DFT results

gaseous Hf(OH) by ωB97M-V//PBE0-D3(BJ) (remark: spin-orbit coupling is treated only roughly) -> ground-state spin multiplicity 2
gaseous Ti(OEt)3⁻, anion of: triethoxotitanium by ωB97M-V//ωB97X-D3(BJ) -> ground-state spin multiplicity 1
gaseous TaI4 by ωB97M-V//PBE0-D3(BJ) -> ground-state spin multiplicity 2
gaseous W(NH3)⁻, in loosely held pieces, anion of: amminetungsten by ωB97M-V//ωB97X-D3(BJ) -> ground-state spin multiplicity 6
gaseous FeH(CO)3, name: tricarbonylhydridoiron by ωB97M-V//ωB97X-D3(BJ) -> ground-state spin multiplicity 2
gaseous Co(nacnac)2, nacnac: N,N'-dimethyl-2,4-pentanediiminato by ωB97M-V//PBE0-D3(BJ) -> ground-state spin multiplicity 4
gaseous IrO(OH), name: hydroxooxoiridium by ωB97M-V//ωB97X-D3(BJ) -> ground-state spin multiplicity 1
gaseous POBr2⁺, cation of: dibromooxophosphorus by ωB97M-V//ωB97X-D3(BJ) -> ground-state spin multiplicity 1
gaseous CuCl(NH2)⁻, anion of: amidochlorocopper by ωB97M-V//ωB97X-D3(BJ) -> ground-state spin multiplicity 1
gaseous WCl2(NH2), name: amidodichlorotungsten by ωB97M-V//ωB97X-D3(BJ) -> ground-state spin multiplicity 4
gaseous Co(CO)3 by ωB97M-V//PBE0-D3(BJ) -> ground-state spin multiplicity 2
gaseous ZrH⁻, anion of: zirconium monohydride by ωB97M-V//ωB97X-D3(BJ) -> ground-state spin multiplicity 3
gaseous PtO(OH)⁺, cation of: hydroxooxoplatinum by ωB97M-V//ωB97X-D3(BJ) -> ground-state spin multiplicity 1
gaseous Ru(allyl)Br(CO)⁺, cation of: (allyl)bromo(carbonyl)ruthenium by ωB97M-V//ωB97X-D3(BJ) -> ground-state spin multiplicity 2
gaseous Nb(NtBu)(NEt2)⁻, anion of: (tert-butylimido)(diethylamido)niobium by ωB97M-V//ωB97X-D3(BJ) (remark: a ground state's spin is unsure; spin-contaminated) -> ground-state spin multiplicity 2
gaseous VBr2 by ωB97M-V//PBE0-D3(BJ) -> ground-state spin multiplicity 4